Calculated properties

AgLi4NBr2 (space group R-3m), in the NaLi4NBr2 lattice by r2SCAN → theoretical E_g (direct) 0.936 eV
PbSnS2 (space group R-3m) by HSE06 → theoretical E_g (direct) 0.218 eV
YSH (space group P6_3/mmc), biaxially strained by -2% in the (11-20) plane by HSE06 → theoretical E_g (direct) 2.717 eV, strain energy 8.490 meV atom⁻¹, mean in-plane stress σ_∥ (positive = tensile) -4.689 GPa
ZnAl2SnO6 (space group R3) by DD-r²SCANH → theoretical E_g (direct) 5.969 eV
RbCsPdC2 (space group P3m1) by PBEsol → theoretical E_g (direct) 1.663 eV
Ca3Ga2As4 (space group C2/c) by HSE06 → theoretical E_g (direct) 1.358 eV, hole conductivity effective mass (directional harmonic mean) 0.227 m_e
CaTiO3 (space group R-3) by HSE06 → theoretical E_g (direct) 5.436 eV; vs observed: CaTiO3 (orthorhombic perovskite, Pnma): smallest direct gap 3.5 eV (Gamma-Gamma, approximate)
CsAgH3 (space group I4/mmm) by r2SCAN → theoretical E_g (direct) 2.129 eV
Cd2HgZnSe4 (space group Cm), biaxially strained by -1.6% in the (001) plane by HSE06 → theoretical E_g (direct) 1.090 eV, strain energy 2.984 meV atom⁻¹, mean in-plane stress σ_∥ (positive = tensile) -1.090 GPa
MoSeTe (space group R3m) by vdW-DF-cx → theoretical E_g (direct) 1.366 eV
TlInZnSiTe4 (space group I222), [100] axis strained uniaxially by +0.5% by HSE06 → theoretical E_g (direct) 0.619 eV, strain energy 0.135 meV atom⁻¹, applied uniaxial stress (σ > 0 for tension) 0.276 GPa
Ca3Al2As4 (space group C2/c), +2.4% biaxial strain in the (010) plane, other dimensions held by DSH → theoretical E_g (direct) 2.034 eV
rhombohedral aluminum carbide, (10-10) biaxial strain, ε_∥ = -3%, ε_⊥ = 0 by SCAN → theoretical E_g (direct) 2.197 eV
MgMoSe4 (space group C2/c), biaxially strained by +1.5% in the (010) plane by HSE03 → theoretical E_g (direct) 0.459 eV
SnGe3O6 (space group R3), under 1.5 GPa by optB88-vdW → theoretical E_g (direct) 3.079 eV
RbCsMgBrCl3 (space group I4mm), biaxially strained by +1% in the (001) plane by PBEsol+D3(BJ)+SOC → theoretical E_g (direct) 4.643 eV
Rb2PtSe2 (space group Immm) by DD-RSH-CAM → theoretical E_g (direct) 3.277 eV
B4N2PAs (space group R3m), [11-20] axis strained uniaxially by +1.6% by HSE06 → theoretical E_g (direct) 1.417 eV, strain energy 2.376 meV atom⁻¹, applied uniaxial stress (σ > 0 for tension) 5.207 GPa
Au2BrI (space group P-42_1m), [110] axis strained uniaxially by +0.5% by GW (G₀W₀@HSE06) → theoretical E_g (direct) 2.830 eV
Ga6P3As2Sb (space group P3m1) by HSE06 → theoretical E_g (direct) 0.308 eV, hole conductivity effective mass (directional harmonic mean) 0.211 m_e
ScInW2O8 (space group P-3m1), under 8 GPa by CAM-B3LYP → theoretical E_g (direct) 6.290 eV
In3Al2P3As2 (space group R3m) by PBEsol → theoretical E_g (direct) 0.634 eV
RbKSe (space group F-43m) by LDA → theoretical E_g (direct) 2.234 eV
InAl3As4 (space group Pm) by PBEsol → theoretical E_g (direct) 1.145 eV